antifluorite dipotassium selenide was studied in the Wannier-Mott model (on r²SCAN's masses and permittivity), where its exciton binding energy E<sub>b</sub> (Wannier–Mott model) equals 0.440 eV and its Wannier-Mott exciton radius equals 5.3 Å.